Simulation summary

crystal, space group, method, shear modulus μ [GPa], Young modulus [GPa]
SrCoAl4, Pmma, DFT (PBEsol), 49, 118